r2SCAN+rVV10 run on Cu2O(100) with 5.6 bridging OH per nm² (a model of copper's native oxide), carrying the product of O-H* + MoCl5 → O-MoCl4* + HCl, reaction MoCl4* + H2 → MoHCl3* + HCl, A = 1.43 nm² per cell finished: interatomic distance across the newly formed Mo–H bond in the relaxed product = 1.69 angstrom
HSE06 on r2SCAN geometries run on Si0.5Ge0.5(100), with OH on each dimer's Si and H on its Ge, on alternate sides of the row, recoil ejection of GeH from the surface, kick along the outward normal to the group GeH as a whole, which has 1 Ge-Ge and 2 Ge-Si bonds to the surface and whose Ge lies 2.12 Å below the highest atom, 1.22 nm² cell at 0 K (remark: not checked against measurements) finished: energy required to fully detach neutral GeH without re-optimisation of either fragment = 6.17 eV
rev-vdW-DF2 run on NF3 adsorbed on the bare (0001) facet of Ti, coverage 0.84 × 10¹⁴ cm⁻², molecular state (remark: the program warned about an electronic state; at best metastable, as a reacted form is lower in r2SCAN+rVV10) finished: shortest N-Ti bond length between adsorbate and surface = 2.25 angstrom
PBEsol + dilute-defect thermodynamics run on Al2Ca (Fd-3m), calcium vacancy (remark: not checked against measurements) finished: effective energy of formation of the defect at low temperature, stoichiometric crystal = 1.67 eV
r2SCAN meta-GGA run on amorphous In-Ga-Zn oxide (In:Ga:Zn = 1:1:2), Zn atom (bonded to 4 O; 3.09 Å from the defect) at interstitial H (charge +1; as a hydroxyl; nearest metals Zn at 2.3 Å, Ga at 2.4 Å, Ga at 2.7 Å, Zn at 2.9 Å and Zn at 3.1 Å) (remark: such values missed their lab check; a learned potential made the glass; includes a lasting rearrangement of the glass) finished: C_Q (e²qQ/h) of ⁶⁷Zn = 19.9 MHz, electric field gradient asymmetry parameter = 0.57
DLPNO-CCSD(T)/CBS//B3LYP-D4 plus ωB97M-V/SMD solvation run on the aqueous reaction CH3C(O)OOH + Si(OH)(SiH3)3 → CH3COOH + Si(OH)(SiH3)2(OSiH3), undissociated molecules at 1 mol/L in pure water, no explicit solvent (remark: checked against only a few measurements) finished: ΔG at 25 °C = -526.4 kJ/mol
r2SCAN + T-matrix and Boltzmann transport run on 4H-carborundum (P6_3mc), vanadium at the silicon position, 4H polytype, quasicubic silicon site, +1 charge state, defect density 1 × 10²⁰ cm⁻³, without phonon-electron scattering, orientational average (remark: this method missed its lab check on dopants that give free carriers; the defect's scattering is probably a little low) finished: κph at T = 200 K = 450 W/(m·K), κph at T = 400 K = 175 W/(m·K), κph at T = 600 K = 114 W/(m·K)
B3LYP-D4/C-PCM run on transition state in the aqueous cleavage of the Ge-Si bond of Ge(OSiH3)(SiH3)2-SiH3 (a cluster model of SiGe under its native oxide) by water, 3 further explicit waters, in pure water, direct path with no adduct; at this point: Ge-O forms, Ge-Si breaks and H transfer finished: d(Ge–Si) for the bond to the leaving group = 3.636 angstrom, imaginary frequency magnitude = 131 cm^-1, interatomic distance r(Ge-O) for the developing bond = 1.914 angstrom, ∠(forming bond, bond to LG) = 60 deg